First-principles data

1. adsorbed SiH₃ on clean TiN(100), coverage 0.86 per nm², intact: r²SCAN+rVV10 (remark: this method missed its lab check; the program warned about an electronic state) adsorption energy E_ads (negative = exothermic) -2.15 eV
2. gaseous CH3NC(CH3)NCH2, 10 Pa in 100 Pa of N2: unimolecular rate theory on ωB97M-V//PBE0-D3(BJ) (remark: this method missed its lab check on main-group rates; faster routes may be missing) common logarithm of the upper bound to the total one-step unimolecular thermal decomposition rate in s⁻¹ at 100 °C -24.4, common logarithm of the upper bound to the total one-step unimolecular thermal decomposition rate in s⁻¹ at 200 °C -15.1, common logarithm of the upper bound to the total one-step unimolecular thermal decomposition rate in s⁻¹ at 300 °C -9.1, common logarithm of the upper bound to the total one-step unimolecular thermal decomposition rate in s⁻¹ at 400 °C -4.8, temperature for an upper-limit total one-step unimolecular decomposition rate of 0.01 s⁻¹ 490 °C
3. HfZrO4 (Pc), F on O's site next to a vacancy of O, an ordered alloy, in its lowest form at each charge: hybrid DFT (HSE06) (remark: not checked against measurements) change in defect formation energy at -1.5% volumetric strain under hydrostatic deformation, charge state +1, Fermi level at the VBM -30 meV, change in defect formation energy at +1.5% volumetric strain under hydrostatic deformation, charge state +1, Fermi level at the VBM 17 meV, change in defect formation energy at -2% biaxial strain in the (001) plane for charge state +1, with the Fermi level at the VBM -16 meV, change in defect formation energy at +2% biaxial strain in the (001) plane for charge state +1, with the Fermi level at the VBM -52 meV, formation energy change ΔE_form at the VBM for defect charge +1 (uniaxial stress ∥ [100], -1% strain) 16 meV, formation energy change ΔE_form at the VBM for defect charge +1 (uniaxial stress ∥ [100], +1% strain) -20 meV
4. amorphous In-Ga oxide (In:Ga = 1:1), In atom (with a share of the trapped electrons; neighbours O at 2.18, 2.22, 2.34, 2.35 and 2.51 Å; nearest metal Ga at 3.11 Å; 2.2 Å from the defect) at an O vacancy holding one H (charge -1; as H on metal; the missing O was bonded to 1 In and 2 Ga; nearest metals Ga at 1.9 Å, Ga at 2.0 Å, In at 2.2 Å, In at 3.1 Å and Ga at 3.2 Å): LAK ΔSCF on r²SCAN geometries (remark: not checked against measurements; a learned potential made the glass; it may ionize in a larger cell; metals trap two of the electrons, and in HSE06 such forms are almost never as stable as charge +1; without the cell's charged background, about 0.2 eV higher per unit of positive charge) In 3d XPS binding energy shift vs. the mean over In atoms in the defect-free film -0.80 eV
5. aqueous cleavage of the Si-O bond of Si(OH)-O at a corner of the prism Si6O9, on the edge between its two triangles, whose other corners bear H (a cluster model of SiO2) by water (helped by H3PO4), 3 further explicit waters, etchant at 1 mol/L, associative path: ωB97M-V/SMD//B3LYP-D4 (remark: this method missed its lab check) activation free energy at 25 °C (largest rise from the reactants or any earlier minimum) 102.6 kJ/mol, log10 of the Eyring rate constant per bond (s⁻¹) at 25 °C and 1 M etchant -5.2, log_10 of the second-order transition-state theory rate constant per bond in M⁻¹ s⁻¹ (25 °C, dilute limit) -5.2
6. BN(C(CH3)(NCH3))(CH3) adsorbed on Ir(111): rev-vdW-DF2 net QTAIM charge on the adsorbate 0.47 e, ΔΦ (after minus before adsorption) at one adsorbate per 1.03 nm² -1.95 eV, highest unscaled harmonic adsorbate frequency ω_max 3075 cm⁻¹
7. Si–N bond cleavage in the silicon nitride cluster model SiF₃-N(SiH₃)₂ by F⁻ with NH₄⁺ in aqueous solution, 3 further explicit waters, etchant at 1 mol/L, its parts already together, associative path: r²SCAN-D4/SMD//B3LYP-D4 (remark: this method missed its lab check) G_rel of the 4th TS (2 hydrogen transfers, 25 °C, zero at separated reactants) -13.3 kJ/mol, ΔG for forming the fourth intermediate, an adduct, from the isolated reactants at 25 °C -34.0 kJ/mol, ΔG(TS5, Si-N breaking) at 25 °C relative to separated reactants -31.3 kJ/mol, Gibbs energy ΔG of the post-reactive complex relative to the reactants at infinite separation (25 °C) -53.5 kJ/mol
8. Ru(0001)-p(2×2)-O (θ = 1/4, hcp sites), O atom (bonded to O, and to 2 Ru of the surface) of intact adsorbed O3, coverage 0.99 per nm²: PBEsol ΔSCF on r²SCAN+rVV10 geometries (remark: not checked against measurements; at best metastable, as a reacted form is lower) O 1s core-level shift (CLS) in binding energy from O bonded to O in the free O₃ molecule, after addition of the adsorbate-free work function -5.04 eV
9. bare W(110) surface, reaction WF5* → WF4* + F* (further dissociation; following WF6 → WF5* + F*; the grafted W is bonded to four W of the surface), 1.13 nm² cell: transition-state theory on rev-vdW-DF2//r²SCAN+rVV10 (remark: not checked against measurements) base-10 logarithm of the barrier-crossing rate constant in s⁻¹ at 100 °C 8.9, base-10 logarithm of the barrier-crossing rate constant in s⁻¹ at 200 °C 9.6, base-10 logarithm of the barrier-crossing rate constant in s⁻¹ at 300 °C 10.0, base-10 logarithm of the barrier-crossing rate constant in s⁻¹ at 400 °C 10.3
10. HfRh3 (Pm-3m): r²SCAN + spin-orbit coupling (remark: not checked against measurements) product of bulk resistivity and electron mean free path, ρ₀λ, for constant mean free path 7.49 ×10⁻¹⁶ Ω m²
11. the gas-phase dissociative electron attachment e⁻ + SbFCl → SbCl + F⁻: CCSD(T)//ωB97X-D3(BJ) (remark: not checked against measurements) minimum energy thermochemically required for the reaction at 0 K 1.01 eV
12. the gas-phase dissociative electron attachment e⁻ + HfCl3(NH2) → HfCl2(NH2) + Cl⁻: CCSD(T)//ωB97X-D3(BJ) (remark: not checked against measurements) minimum energy thermochemically required for the reaction at 0 K 1.72 eV
13. Cu (Fm3̄m), Cl_Cu-O_i pair, 108-site supercell, 3.53 Å apart, sharing 1 host neighbour, O beside 6 Cu: DFT (r2SCAN) change in total relaxation volume on association of the two defects 1.0 Å^3, maximum host-atom displacement 0.32 Å, Bader charge on Cl -0.61 e, shortest chlorine-copper distance 2.40 Å, off-centre shift of chlorine relative to its lattice site 0.38 Å, Bader charge on O -1.14 e
14. tetragonal (P42/nmc) ZrO2 with Ce on 6.25% of the cation sites, clamped to the polar phase's (001) plane at -3% biaxial strain, in its own lowest orientation, one quasi-random Zr30Ce2O64 cell: DFT (r2SCAN) (remark: the same calculation in r2SCAN+rVV10 missed its lab check) total energy relative to the ferroelectric orthorhombic (Pca2_1) film -17.1 meV per formula unit
15. an isolated pair of neutral K and Ta atoms, lowest electronic state found, relative to the separate atoms: scalar-relativistic r²SCAN (remark: not checked against measurements) interaction energy at a separation of 0.7 Å 596.0 eV, interaction energy at a separation of 0.8 Å 361.1 eV, interaction energy at a separation of 0.9 Å 223.9 eV
16. α-Si3N4 (P31c), H on N's site, on the 2a site with 3 Si neighbours at a mean 1.73 Å: DD-RSH-CAM trap level E_t − E_v (+2/0) 2.33 eV, trap depth E_c − E_t (+2/0) 4.92 eV
17. Si₀.₅Ge₀.₅(100)-(2×1) at 1 ML H coverage (one H on each dimer atom), band of the bend of GeH bonded to three Si (2 modes per cell), 1.2 nm² cell: r²SCAN+rVV10 (remark: one random arrangement of the alloy) ω_harm (lowest mode of the band) 560 cm⁻¹, ω_harm (highest mode of the band) 575 cm⁻¹
18. OH-terminated α-cristobalite SiO₂(101) with 4.9 single Si-OH groups per nm², gain peak (mostly the C-N stretch of N bonded to C and Mo) in the infrared difference spectrum (after less before, reacting groups only, field normal to the surface, 20 cm-1 line width) of the step O-H* + Mo(NtBu)2(NMe2)2 → O-Mo(NtBu)2(NMe2)* + HNMe2, 1.6 nm² cell: r²SCAN+rVV10 (remark: not checked against measurements; the product may have lower forms) IR band strength gained per cell, quoted for a single line with the same peak height 9.7 km/mol
19. the reaction Co(acac)* → Co(CH3C(O)CHC(CH2)O)* + H* on Si-terminated CoSi2(111), acac: acetylacetonate: rev-vdW-DF2 (remark: this method puts whole depositions too far uphill) reaction energy relative to isolated adsorbed species, without coadsorbate interactions -0.14 eV
20. baddeleyite-type HfO₂, N on the O site complexed with an O vacancy, in its lowest form at each charge: DFT (r2SCAN) (remark: the supercell may bias an open shell's anisotropy; not checked against measurements) P_min (q = 0), lowest principal value of the elastic dipole tensor P_ij (P > 0 for expansion) -1.2 eV, second-largest principal component of the elastic dipole tensor for charge state 0 (positive if the defect expands the lattice) -0.4 eV, P_1 in the 0 charge state (elastic dipole principal values ordered P_1 ≥ P_2 ≥ P_3, positive for dilatation of the crystal) 1.5 eV
21. amorphous InGaZnO₄ generated with a cooling rate of 270 K/ps, Zn atom (bonded to 4 O at 1.92 to 2.26 Å), defect-free, quenched sample 3: r²SCAN with semicore states (remark: such values missed their lab check; a learned potential made the glass) QCC C_Q for Zn-67 33.2 MHz
22. MnP-type NiSi(010)/7 O atoms per nm²/MnP-type NiSi(010) junction, listed from the bottom up, close-packed rows parallel: PBEsol + Landauer transport (remark: the same calculation in r2SCAN missed its lab check on sharp joins of pure metals; an idealized interface) ASR (area-specific resistance) 2.34 fΩ m², 1 − T̄ (T̄ = mean electron transmission probability) 57.1 %, Landauer conductance per unit cross-sectional area 0.2440 ×10¹⁵ S/m²
23. Os(0001)/Ru(0001) heterojunction (both hcp), listed from the bottom up, strained by up to 0.6%, close-packed rows parallel: r²SCAN + Landauer transport (remark: this method missed its lab check; an idealized interface) ASR (area-specific resistance) 0.0764 fΩ m², ⟨R⟩ for electrons impinging from the bottom Os lead 3.88 %, mean probability of electron backscattering into the upper Ru for incidence from that side 17.1 %, Landauer conductance per unit cross-sectional area 1.371 ×10¹⁵ S/m²
24. gaseous Rh(NH2)3, name: triamidorhodium: binary-encounter-Bethe (BEB) theory on Hartree-Fock orbitals with an ωB97M-V threshold (remark: not checked against measurements; Hartree-Fock's electronic state may differ from DFT's) total electron-impact ionization cross section at 50 eV 13.2 Å², total electron-impact ionization cross section at 70 eV 14.0 Å², total electron-impact ionization cross section at 100 eV 13.7 Å², total electron-impact ionization cross section at 200 eV 11.2 Å², total electron-impact ionization cross section at 500 eV 6.76 Å², total electron-impact ionization cross section at 1000 eV 4.14 Å²
25. orthorhombic antipolar Hf₀.₅Zr₀.₅O₂ (space group No. 61, Pbca) containing antimony on 18.8% of its cation sites and charge-balancing oxygen vacancies on 4.69% of its O sites, stress-free, one quasi-random Hf13Zr13Sb6O61 cell: DFT-PBEsol (remark: not checked against measurements; the antipolar phase is strongly distorted) pseudocubic lattice parameter, shortest axis 5.049 Å, intermediate edge length of the pseudocubic cell 5.123 Å, largest pseudocubic lattice parameter 5.294 Å
26. surface reaction CHCHCHCCHC(ads) + O(ads) → CCHCHCCHC(ads) + OH(ads) on Rh(111): rev-vdW-DF2 C-H bond length in the transition state (breaking bond) 1.41 Å, d_TS(H-O), forming bond 1.31 Å, modulus of the imaginary harmonic frequency of the transition structure on a rigid slab 1705 cm⁻¹, net adsorbate charge at the transition state from Bader analysis -1.38 e, zero-point energy contribution to the forward activation barrier -0.15 eV
27. amorphous Ga-Zn oxide (Ga:Zn = 1:5): DFT (r2SCAN) (remark: a learned potential made the glass) fraction of Ga with CN = 4 92 %, fraction of Ga with CN = 5 8 %
28. gaseous Ir(OAc)2⁺, triplet, cation of: bis(acetato)iridium: ωB97X-D3(BJ) r(Ir-O) (center to ligand) 1.996 Å, smallest oxygen–iridium–oxygen angle 65 deg, largest ∠O–Ir–O 180 deg
29. hydrolytic cleavage of the silicon–oxygen bond of the low-k organosilicate model compound Si(OSiH₃)(CH₃)₂-OSiH₃ by H₃O⁺ in aqueous acid, 3 further explicit waters, etchant at 1 mol/L, associative path: ωB97M-V/C-PCM//B3LYP-D4 (remark: this method missed its lab check; probably too high, as the hydronium must stay beside the bond) Gibbs energy change ΔG for forming the prereaction complex from the separated reactants at 25 °C 40.4 kJ/mol, activation free energy ΔG‡ from the isolated reactants to TS1 at 25 °C (H transfer with formation of the Si-O bond) 90.3 kJ/mol, free energy of the adduct intermediate relative to the isolated reactants at 25 °C 80.8 kJ/mol, Gibbs energy ΔG of the post-reactive complex relative to the reactants at infinite separation (25 °C) 60.5 kJ/mol
30. aniline adsorbed on clean Co(0001), coverage 1.19 per nm², intact: r²SCAN+rVV10 shortest bond length between an C atom of the adsorbate and an Co atom of the surface 2.01 Å, shortest bond length between an N atom of the adsorbate and an Co atom of the surface 2.14 Å, largest Δd(C-C) on adsorption 0.056 Å, largest change in C-N bond length on adsorption 0.020 Å
31. one Au adatom on unsupported puckered single-layer GeSe: hybrid DFT (HSE06) (remark: not checked against measurements) binding energy of the free neutral atom to the sheet (positive if bound) 1.36 eV
32. AlIr (Pm3̄m), freestanding 2.96 nm thick membrane with (110) surface orientation, made, 14 atomic layers, 300 K, current along [1-10]: PBEsol on rescaled r²SCAN geometries (remark: not checked against measurements) ballistic conductance per unit width for a Fermi level shift of -0.2 eV 11.5 G₀/nm, ballistic conductance per unit width for a Fermi level shift of -0.1 eV 10.9 G₀/nm, ballistic conductance per unit width for a Fermi level shift of +0.1 eV 10.5 G₀/nm, ballistic conductance per unit width for a Fermi level shift of +0.2 eV 11.9 G₀/nm